Relaxed structures from a DFT study of a free-standing (111) film of 5 cation layers cut from cubic (fluorite, Fm-3m) CeO2; with 3 HCl taken up on each face per 51 Å² cell

They can include metastable forms, forms that only their symmetry keeps from distorting, and reference structures, such as a clean host or a free molecule. Many lattices were held, and may come from another functional. Learned potentials proposed many of the starting structures, and made any amorphous part.

A film (20 Ce, 6 Cl, 6 H and 40 O atoms), relaxed in r2SCAN+rVV10:
72
Lattice="7.6747 0 0 3.8374 6.6465 0 0 0 32.2" pbc="T T F"
H 5.011 4.671 6.975
H 4.212 3.343 7.061
O 4.148 4.308 7.246
Cl 7.313 4.737 7.193
Cl 3.932 1.426 7.55
H 9.463 3.364 7.876
Cl 7.641 0.348 8.094
O 9.52 3.334 8.844
O 5.758 3.279 9.408
Ce 3.86 4.391 9.747
Ce 7.612 4.393 9.818
Ce 2.005 1.115 9.889
Ce 5.635 1.158 9.878
O 7.674 6.563 9.882
O 7.779 2.103 10.63
O 9.849 5.524 10.556
O 5.454 5.644 10.558
O 3.682 2.359 10.668
O 5.709 1.139 12.143
O 7.641 4.44 12.097
O 1.953 1.088 12.244
O 3.858 4.414 12.298
Ce 9.608 5.539 12.938
Ce 3.823 2.234 13.009
Ce 7.676 2.211 12.954
Ce 5.73 5.543 12.969
O 7.637 0.031 13.73
O 9.542 3.344 13.74
O 5.797 3.313 13.772
O 7.701 6.617 13.763
O 3.817 2.23 15.309
O 7.686 2.204 15.339
O 9.613 5.535 15.321
O 5.728 5.555 15.298
Ce 7.664 0.011 16.108
Ce 5.764 3.323 16.098
Ce 9.577 3.331 16.102
Ce 7.677 6.643 16.092
O 1.938 1.1 16.902
O 5.728 1.12 16.879
O 3.849 4.424 16.891
O 7.655 4.45 16.86
O 7.64 0.036 18.437
O 9.544 3.342 18.428
O 5.799 3.31 18.46
O 7.703 6.623 18.47
Ce 1.935 1.111 19.231
Ce 3.843 4.42 19.191
Ce 7.665 4.443 19.246
Ce 5.733 1.116 19.262
O 3.807 2.24 19.901
O 5.713 5.566 19.957
O 7.699 2.215 20.103
O 9.632 5.516 20.057
O 3.983 4.296 21.532
O 2.211 1.011 21.642
O 5.491 1.131 21.644
O 7.562 4.551 21.571
O 7.667 0.091 22.319
Ce 5.66 5.54 22.311
Ce 9.705 5.496 22.322
Ce 7.728 2.262 22.382
Ce 3.805 2.264 22.453
O 9.582 3.375 22.792
O 5.82 3.321 23.356
Cl 7.699 6.308 24.106
H 5.877 3.291 24.323
Cl 3.734 5.229 24.65
Cl 8.026 1.918 25.008
O 3.517 2.347 24.954
H 3.452 3.312 25.14
H 2.653 1.984 25.225

A film (20 Ce, 6 Cl, 6 H and 40 O atoms), relaxed in r2SCAN+rVV10:
72
Lattice="7.6747 0 0 3.8374 6.6465 0 0 0 32.2" pbc="T T F"
H 9.177 6.595 6.981
H 4.594 1.307 7.064
O 5.46 0.878 7.249
Cl 8.086 4.57 7.194
Cl 3.075 2.508 7.55
H 5.824 3.399 7.879
Cl 4.124 6.482 8.095
O 5.769 3.363 8.847
O 3.766 0.001 9.409
Ce 5.677 1.089 9.749
Ce 7.641 4.486 9.82
Ce 1.991 1.169 9.878
O 9.489 3.348 9.879
Ce 3.768 4.334 9.892
O 7.502 1.985 10.557
O 5.574 5.488 10.633
O 9.802 5.728 10.56
O 4.005 2.26 10.669
O 1.936 1.116 12.145
O 7.666 4.438 12.1
O 3.77 4.393 12.248
O 5.698 1.08 12.296
Ce 7.635 2.185 12.936
Ce 3.826 2.201 13.01
Ce 5.719 5.524 12.96
Ce 9.576 5.542 12.974
O 0.009 0.002 13.732
O 5.767 3.337 13.741
O 9.52 3.297 13.767
O 7.614 6.6 13.776
O 3.823 2.21 15.31
O 7.629 2.185 15.324
O 5.707 5.518 15.336
O 9.586 5.537 15.307
Ce 5.739 3.311 16.097
Ce 9.552 3.303 16.098
Ce 7.639 6.627 16.108
Ce 11.49 6.641 16.112
O 1.912 1.102 16.885
O 5.705 1.091 16.899
O 3.799 4.401 16.896
O 7.655 4.424 16.868
O 7.665 0.022 18.434
O 5.771 3.312 18.444
O 9.518 3.291 18.463
O 7.625 6.609 18.478
Ce 5.713 1.107 19.231
Ce 3.814 4.397 19.197
Ce 7.64 4.417 19.249
Ce 1.903 1.097 19.278
O 3.814 2.218 19.944
O 5.673 5.519 20.041
O 9.613 5.533 19.953
O 7.639 2.174 20.132
O 7.698 4.565 21.545
O 5.524 1.031 21.597
O 3.74 4.31 21.555
O 2.095 1.079 21.707
Ce 9.627 5.524 22.219
Ce 5.657 5.477 22.371
Ce 7.592 2.165 22.45
Ce 3.858 2.264 22.474
O 11.448 6.605 22.703
O 5.762 3.335 22.899
O 9.456 3.406 23.243
Cl 7.81 6.455 24.048
H 1.968 3.279 24.201
O 5.097 5.428 24.774
Cl 7.612 1.768 25.073
H 4.7 4.602 25.137
H 4.624 6.199 25.137
Cl 3.757 2.784 25.219

A film (20 Ce, 6 Cl, 6 H and 40 O atoms), relaxed in r2SCAN+rVV10:
72
Lattice="7.6747 0 0 3.8374 6.6465 0 0 0 32.2" pbc="T T F"
Cl 1.965 0.535 6.984
Cl 5.789 1.55 7.132
H 4.939 3.765 7.069
H 4.861 5.362 7.069
O 4.466 4.535 7.432
H 3.755 0.037 8.001
Cl 9.426 3.509 8.158
O 7.779 6.555 8.959
O 11.473 6.627 9.306
O 5.787 3.357 9.503
Ce 1.866 1.052 9.729
Ce 5.807 1.151 9.753
Ce 3.905 4.485 9.835
Ce 7.609 4.439 9.986
O 3.629 2.235 10.497
O 7.874 2.284 10.606
O 9.538 5.4 10.66
O 5.821 5.654 10.651
O 5.759 1.144 12.074
O 3.888 4.443 12.163
O 1.91 1.099 12.26
O 7.623 4.429 12.251
Ce 3.822 2.219 12.926
Ce 7.684 2.209 12.973
Ce 9.597 5.547 12.955
Ce 5.747 5.566 13.01
O 3.88 0.024 13.741
O 9.61 3.355 13.727
O 7.629 0.003 13.759
O 5.734 3.297 13.772
O 3.812 2.214 15.315
O 7.694 2.222 15.303
O 9.584 5.541 15.335
O 5.76 5.564 15.315
Ce 3.848 0.014 16.107
Ce 7.659 0.007 16.112
Ce 5.747 3.321 16.095
Ce 9.596 3.336 16.087
O 1.902 1.116 16.897
O 5.767 1.134 16.881
O 3.848 4.437 16.87
O 7.657 4.421 16.886
O 3.876 0.006 18.429
O 9.612 3.366 18.441
O 5.726 3.323 18.475
O 11.469 6.626 18.459
Ce 1.902 1.132 19.196
Ce 3.832 4.43 19.242
Ce 7.676 4.42 19.224
Ce 5.761 1.127 19.28
O 7.69 2.219 19.945
O 5.785 5.584 19.948
O 3.803 2.179 20.038
O 9.563 5.555 20.127
O 3.988 4.408 21.54
O 1.79 1.11 21.552
O 7.517 4.294 21.593
O 5.843 1.3 21.704
Ce 5.784 5.599 22.214
Ce 3.758 2.185 22.369
Ce 9.532 5.517 22.446
Ce 7.751 2.235 22.472
O 7.631 6.637 22.7
O 1.956 3.348 22.896
O 3.865 6.511 23.239
Cl 5.682 3.562 24.044
H 7.685 0.089 24.197
O 3.437 1.725 24.771
H 3.867 0.929 25.132
H 2.523 1.794 25.133
Cl 9.199 5.733 25.068
Cl 8.151 1.887 25.216
